Calculated properties

RPBE//r²SCAN+rVV10 gives the reaction Zr* + 4 F* + TMEDA(g) → Zr vacancy + ZrF4(TMEDA)(g) (TMEDA = tetramethylethylenediamine) at a top Zr atom (originally bonded to 6 F; already out on the surface, 6.4 Å from its lattice site) on fluorinated monoclinic ZrO2(-111) surface at a F coverage of 18.0 nm⁻² (rebuilt surface, 1.33 nm² simulation cell) (remark: not checked against measurements; the surface has many rebuilt forms, and lower ones may exist; the surface is metastable, as it has a lower form) a total reaction energy per atom removed of 0.00 eV.

r²SCAN with semicore states gives an O atom (bonded to 3 Ga at 1.84 to 2.06 Å) in amorphous Ga-Zn oxide (Ga:Zn = 5:1) (defect-free, quenched sample 3) (remark: such values missed their lab check; a learned potential made the glass) a nuclear quadrupole coupling constant C_Q of ¹⁷O of 5.01 MHz.

r²SCAN on HSE06 geometries predicts that Be on Ga's site next to Hf on Ga's site in β-Ga2O3 (C2/m) (charge +1, spin 1/2, on the Ga site with 4 O at a mean 1.84 Å and the Ga site with 6 O at a mean 2.00 Å, about C1 symmetry, nucleus: O with 1 Be at 1.61 Å and 2 Ga at 1.83 to 1.95 Å, 2.67 Å from the atom with the most spin) (remark: in a test radical the isotropic part was over 25% off the all-electron value) has a Fermi contact hyperfine coupling a_iso of ¹⁷O of -4.67 MHz and an axial component of the ¹⁷O hyperfine tensor, (A∥ − A_iso)/2 of -6.46 MHz.

RPBE at r²SCAN's lattice gives the aluminum-zirconium pair (Al_Y–Zr_Y) in cubic yttrium(III) oxide (Ia-3, No. 206) (q = +1, point group C1) (remark: the structure may be metastable in r2SCAN) a mean separation of the defect's aluminum atom from 3 neighbouring oxygen atoms of 1.844 Å.

HSE06 gives rhenium on the silicon site (Re_Si) in alpha-quartz silicon dioxide (charge 0, spin 1/2, about C2 symmetry, nucleus: Si with 4 O at 1.60 to 1.63 Å, 3.13 Å from the atom with the most spin, mean of 2 alike) (remark: the isotropic part lacks core polarization) a ²⁹Si a_iso of -3.86 MHz and an axial component b of the ²⁹Si hyperfine tensor (A∥ = a + 2b) of -0.82 MHz.

rev-vdW-DF2 gives the dissociation of adsorbed Si2Cl6 into adsorbed SiCl2SiCl3 and Cl on the Si-terminated C54-TiSi2(111) surface precovered with 3.7 N(CH3)2/nm² (slab area 1.36 × 10⁻¹⁴ cm² per cell) (remark: the barrier may be too low, as DFT didn't follow the whole path) a r(Si···Cl) of the scissile bond in the transition structure of 3.03 Å, a magnitude of the imaginary vibrational wavenumber at the saddle point, slab kept rigid of 19 cm-1, a net Bader charge on the adsorbate in the activated complex of -1.07 e and a ΔE_ZPE‡ for the forward reaction of -0.06 eV.

r²SCAN+rVV10 gives a free-standing (001) slab of polar orthorhombic (Pca21) Hf0.5Zr0.5O2 with 6 cation layers (polar axis c, Hf and Zr in alternate planes, 1×2 cell, with 2 × (OH⁻ added on the positive face and H⁺ added on the negative face), doped with 1 Ce for Hf per 53 Å² cell, dopants in the outermost cation layer at the polarization's positive face) (remark: not checked against measurements) a mean bond-vector displacement upon doping in cation plane 1, counted from the positive polarization face of 0.16 Å, a mean bond-vector displacement upon doping in cation plane 2, counted from the positive polarization face of 0.08 Å, a mean bond-vector displacement upon doping in cation plane 3, counted from the positive polarization face of 0.03 Å, a mean bond-vector displacement upon doping in cation plane 4, counted from the positive polarization face of 0.01 Å, a mean bond-vector displacement upon doping in cation plane 5, counted from the positive polarization face of 0.00 Å and a mean bond-vector displacement upon doping in cation plane 6, counted from the positive polarization face of 0.00 Å.

HSE06 gives the aluminum-aluminum pair (Al_Si–Al_Si) in sinoite (disilicon dinitride oxide) (charge 0, spin 1, about C1 symmetry, nucleus: Al with 1 O at 1.70 Å and 3 N at 1.81 to 1.87 Å, part of the defect, 1.87 Å from the atom with the most spin) (remark: the isotropic part lacks core polarization) a ²⁷Al Fermi contact coupling A_iso of -11.5 MHz and a ²⁷Al dipolar hyperfine coupling b (A_∥ = a_iso + 2b) of -0.26 MHz.

HISS predicts that a Si dangling bond (backed by three C) with N in place of the Si near the interface of nitrided SiO2 on the polar faces of 4H-SiC (0.7 Å into the 4H-SiC from interface 1 (4H-SiC Si face (0001), SiO2 nitrided)) (remark: one site in one model; not checked against measurements) has a passivation reaction energy (negative if exothermic) exchanging atoms with N2 molecules and Si (Fermi level at mid-gap of 4H-SiC) of 3.54 eV.

transition-state theory with Eckart tunneling on ωB97M-V//ωB97X-D3(BJ) predicts that the homogeneous gas reaction GeH4 + CF3 → GeH3 + CHF3 (abstraction route) has a base-10 logarithm of the high-pressure-limit probability of reaction per collision at 100 °C of -4.3, a base-10 logarithm of the high-pressure-limit probability of reaction per collision at 200 °C of -4.0, a base-10 logarithm of the high-pressure-limit probability of reaction per collision at 300 °C of -3.8 and a base-10 logarithm of the high-pressure-limit probability of reaction per collision at 400 °C of -3.6.

PBE0-D3(BJ)/SMD//B3LYP-D4 gives the aqueous reaction H2O2 + H16GeOSi9 (SMILES [OH][Ge]12[SiH2][SiH]3[SiH2][SiH]([SiH2][SiH]([SiH2]3)[SiH2]1)[SiH2]2) → H2O + H16GeO2Si9 (SMILES [OH][Ge]12[O][SiH2][SiH]3[SiH2][SiH]([SiH2][SiH]([SiH2]3)[SiH2]1)[SiH2]2) (in pure water, 1 M undissociated molecules, continuum solvation only) (remark: checked against only a few measurements) a ΔG of reaction (25 °C) of -400.2 kJ/mol.

HSE06 ΔSCF predicts that an O atom (bonded to 2 Si at 1.62 to 1.64 Å with an angle of 132°; 3.1 Å from the defect's centre; 2.9 Å into the amorphous SiO2 from the interface) at an O vacancy (charge 0; 0.2 Å into the Si0.5Ge0.5 from the interface) in a stack of Si0.5Ge0.5(001)/SiO2 heterostructure with the Si0.5Ge0.5 epitaxially strained to Si (remark: atoms' shifts narrowly missed their lab check; one small model of the interface; the alloy is an ordered stand-in) has an O 1s CLS vs. the same atom with the defect absent of 0.05 eV.

r2SCAN predicts that O_i near the o-Hf0.5Zr0.5O2(100)/a-SiO2 interface (located 0.5 Å inside the amorphous SiO2 layer from interface 2, coordinated by 1 O + 1 Zr at charge 0 and by 1 Hf + 1 Si + 1 Zr at charge -2) (remark: one site in one model; a metastable level in HSE06; the defect moves or rebonds away from this site; the same calculation in HSE06 missed its lab check) has a (0/-1) charge transition level above the VBM of orthorhombic Hf0.5Zr0.5O2 of 0.85 eV and a (-1/-2) charge transition level above the VBM of orthorhombic Hf0.5Zr0.5O2 of 0.90 eV.

PBEsol gives the band of the symmetric Mo-O stretch of O bonded to C and two Mo (mixed with the skeletal bend at O bonded to C and two Mo; one mode per cell) at the reacting site after the step OMe* → H2C=O* + H* (earlier: OMe is adsorbed alone) on uncovered (110) face of molybdenum (computational cell 1.1 nm² in area) (remark: the product may have lower forms) a d_avg of the bonds involved in the stretching mode of 2.089 Å.

HISS predicts that hafnium on the aluminum site (Hf_Al) in 2H-aluminium nitride (total magnetic moment 0 μB for q = +1 and 1 μB for q = 0) has a generalized coordinate change ΔQ, charge states +1/0 of 2.17 amu^½ Å and a max. atomic displacement, +1/0 of 0.13 Å.

HSE06 at r²SCAN's lattice gives the aluminum-nitrogen pair (Al_Ga–N_i) in wurtzite gallium(III) nitride (P63mc, No. 186) (charge +1, Cs symmetry, local vibrational mode: the 3rd highest of 6) (remark: may lie within the host's longitudinal optical band) a ν_harm of 760 cm-1.

r2SCAN predicts that an O atom (bonded to 1 Ga and 3 Zn; 2.79 Å from the defect) at an O vacancy holding two H (charge +2; as one H on metal and a hydroxyl; the missing O was bonded to 4 Zn; nearest metals Zn at 1.9 Å, Zn at 1.9 Å, Zn at 2.3 Å, Zn at 2.9 Å and Zn at 3.1 Å) in amorphous Ga-Zn oxide (Ga:Zn = 1:5) (remark: such values missed their lab check; a learned potential made the glass) has a nuclear quadrupole coupling constant C_Q of ¹⁷O of 4.52 MHz and an asymmetry parameter η of the electric field gradient tensor of 0.41.

r²SCAN with HSE06 band edges predicts that germanium on the selenium site (Ge_Se) in cubic S3SeZn4 (P-43m, No. 215) (ordered phase of the alloy) (remark: such peaks were too low in GaN) has an emission peak energy for radiative hole capture in charge state -1 of 1.31 eV.

rev-vdW-DF2 gives a 5-atom Nb cluster on bare monoclinic HfO2(-111) (unreacted with the surface) (remark: the same calculation in r2SCAN+rVV10 missed its lab check) a heaped or upright form energy, taken relative to the flat-lying form of -0.57 eV.

harmonic transition-state theory on rev-vdW-DF2 gives breakdown of RuCl2(CO)3 already adsorbed on Al/Ru-terminated RuAl(110) into RuCl2(CO)2* and CO* (remark: this method missed its lab check on barriers; the barrier may be too low, as DFT didn't follow the whole path; it probably has a faster way to split) a log10 k_f(200 °C) in s⁻¹ of 9.9, a log10 k_f(300 °C) in s⁻¹ of 10.4, a log10 k_f(400 °C) in s⁻¹ of 10.8, a log10 of the backward rate constant in site⁻¹ s⁻¹ at 300 °C and unit coverages of 3.4 and a log10 of the reactive sticking coefficient at 300 °C of 0.0.

RPBE + harmonic transition-state theory on rescaled rev-vdW-DF2 geometries and vibrations predicts that F migration (inward) at tetragonal MoSi2(112) (Si termination) (F coverage 9.7 nm⁻² (8 per cell), least strongly bound atom, lowest-energy adsorption site → lowest-energy subsurface site (depth ≤ 2.15 Å), others stay on the surface) (remark: not checked against measurements; a whole plane shifted sideways, so it may depend on the slab's size; a lower route may have been missed; rough, as the saddle is mainly a motion of other atoms) has a common logarithm of the first-order rate constant (s⁻¹) at 200 °C of -52.3, a common logarithm of the first-order rate constant (s⁻¹) at 300 °C of -41.0 and a common logarithm of the first-order rate constant (s⁻¹) at 400 °C of -33.0.

HSE06 on r²SCAN geometries gives an O atom (bonded to 3 In and 1 Ga; 3.33 Å from the defect) at an O vacancy holding one H (charge -1; as H on metal; the missing O was bonded to 4 In; nearest metals In at 2.0 Å, In at 2.3 Å, In at 2.3 Å, In at 2.3 Å and In at 3.6 Å) in a-InGaO (In:Ga = 3:1) (remark: such values missed their lab check; a learned potential made the glass; it may ionize in a larger cell; metals trap two of the electrons, and in HSE06 such forms are almost never as stable as charge +1) a nuclear quadrupole coupling constant C_Q of ¹⁷O of -1.88 MHz.

r²SCAN on HSE06 geometries gives cobalt in an interstitial position (Co_i) in alpha-aluminium oxide (charge 0, spin 1/2, about C1 symmetry, nucleus: O with 4 Al at 1.84 to 1.94 Å, 2.53 Å from the atom with the most spin) (remark: this charge is never the stable one; in a test radical the isotropic part was over 25% off the all-electron value) a Fermi contact hyperfine coupling a_iso of ¹⁷O of 46.7 MHz and an axial component of the ¹⁷O hyperfine tensor, (A∥ − A_iso)/2 of 3.20 MHz.

r²SCAN with a full core hole gives an O atom (neighbours Ga at 1.83 Å (which has 4 O), Zn at 1.92 Å (3 O), Zn at 1.92 Å (4 O); 2.86 Å from the defect) at an O vacancy (charge 0; the missing O was bonded to 1 Ga and 2 Zn; nearest metals Ga at 1.5 Å, Zn at 1.6 Å, Zn at 1.7 Å, Zn at 3.5 Å and Zn at 3.6 Å) in a-GaZnO (Ga:Zn = 1:1) (1 eV broadening, energies calibrated against the measured ZnO peak) (remark: not checked against measurements; a learned potential made the glass) an O K-edge XANES peak height (absolute cross section, peak 1 of 4) of 0.99 Mb, a maximum cross-section σ_max of O K-edge absorption peak 2 of 4 of 0.84 Mb, an O K-edge absorption cross section at the 3rd of 4 peaks of 0.81 Mb and an O K-edge XAS intensity at the top of peak 4 of 4 (as a cross section) of 0.53 Mb.

PBEsol predicts that zb-AlN:Be,Zr with Be on 25% and Zr on 25% of cation sites (cell and ions relaxed to zero stress, single Al24Be12Zr12N48 SQS cell) (remark: not checked against measurements) has an a of 4.434 Å.

DD-PBE0 gives hydrogen interstitial (H_i) in a-In-Al-Zn-O with In:Al:Zn = 3:1:2 (mean over samples) (remark: a learned potential made the glass; not checked against measurements) a (+1/-1) CTL below the CBM (minimum-energy site for each charge, hydridic H only at -1) of -0.54 eV.

r²SCAN-D4//ωB97X-D3(BJ) predicts that the reaction of SiF4 with HN(CH3)2 to form SiF3N(CH3)2 and HF in the gas phase has a reaction enthalpy ΔH_r (298 K) of 69.1 kJ/mol.

LDA on r²SCAN+rVV10 geometries predicts that a short-circuited Mo(110)/ZrO2(001)/Mo(110) capacitor with a polar Pca2_1 film (8 cation planes thick, bcc Mo strained to fit the film, abrupt single-domain model, polarization counted from cubic fluorite, with 1 O removed for each outermost cation at its top interface, polarized toward the top interface) (remark: the same calculation in HSE06 missed its lab check; a band edge may be pinned at the Fermi level) has an electron Schottky barrier height with polarization pointing away from the interface of 1.04 eV, an electron barrier Φ_e at the interface with positive bound polarization charge of 0.33 eV, a hole barrier Φ_h at the interface with negative bound polarization charge of 2.77 eV and a hole barrier Φ_h at the interface with positive bound polarization charge of 3.48 eV.

optB86b-vdW on r²SCAN geometries predicts that Sc migration by the vacancy mechanism in RuTi (Pm-3m) (on Ti's site, paired with a vacancy of Ti) (remark: not checked against measurements) has a solute–vacancy binding energy (positive = attractive) of -0.10 eV.

r²SCAN+rVV10 predicts that reconstructed rutile TiO2(110) after fluorination, with terminal and bridging F and 3.5 O nm⁻² each replaced by 2 F (periodic surface cell, 1.15 nm² in area) (remark: a rebuilt layer, which a real surface needn't reach; sensitive to the slab's thickness) has a mean net Bader charge on added F coordinated to 2 Ti and lying more than 0.6 Å below at least one of them of -0.73 e and an average distance between added F and its bonded Ti neighbors (2 in all, at least one more than 0.6 Å above it) of 2.014 Å.

ωB97M-V/SMD//B3LYP-D4 predicts that the combined attack of HF and H3O⁺ in water that cleaves the Sn–N bond of the oxidized tin nitride surface model Sn(OH)3-NHSn(OH)3 (1 M pre-complexed etchant, +3 explicit H2O, new metal-ligand bond forms first) (remark: this method missed its lab check; the metal has fewer neighbors than in many solids, so may react far more easily than its film; the metal may hold too few waters; ωB97M-V's barriers on metals are below measured ones; forms with a further bridge, which can be much lower, were left out) has a log10(k_Eyring/s⁻¹) per bond at 25 °C with 1 mol/L pre-associated etchant of -1.3.

RPBE at r²SCAN's lattice predicts that the boron-magnesium pair (B_Si–Mg_Si) in 4H-carborundum (4H polytype, charge -2, C1 symmetry, local vibrational mode: the 2nd highest of 3, in a phonon gap) (remark: its lab check passed, but had no case like this) has a ν_harm of 689 cm-1.